ordered Sn₀.₂₅Si₀.₂₅Ge₀.₅ (P3m1), neutral Ge-on-Sn antisite defect (Ge_Sn) (next to 4 Ge), simulation box of 32 atoms by DFT-PBE → density of states within about 0.4 eV of the Fermi energy 0.109 states/eV per atom
magnesium zinc mercury oxide (Mg₃Zn₂HgO₆) (C2) by DFT-PBEsol → bulk modulus B0 122 GPa
ordered Ba₀.₂₅Sr₀.₇₅Pb (Cm) by DFT-PBE → density of states within about 0.4 eV of the Fermi energy 0.474 states/eV per atom, energy of mixing ΔE_mix (reference states: BaPb and SrPb, both in space group Cmcm) 5.458 meV/atom
Ti3WCN (Imm2), neutral C interstitial, 30-atom cell, from the pure elements by r2SCAN+SOC (remark: doubtful: it includes the strain energy of another functional's geometry) → formation energy E_f -1.78 eV
scandium tantalum sulfide (ScTaS₆) (Pm) by r2SCAN+D3(BJ) → average volume per atom 19.4 A^3/atom
FeSb₂ (iron diantimonide) (Pnnm), (010) face, 9.6 Å thick by DFT-PBE (remark: doubtful) → γ_surf 1.00 J/m²
InAl2As2Sb (Imm2), (010) surface, 4.2 Å film by r2SCAN+D3(BJ) → CBM depth below vacuum 3.66 eV
ScCl₃ (scandium(III) chloride) (R-3), neutral Cl monovacancy (V_Cl), +1.5% biaxial (0001) strain, 32-atom supercell, Cl-rich conditions by MACE-MPA-0+D3(BJ) (machine-learned potential) → formation energy E_f 3.33 eV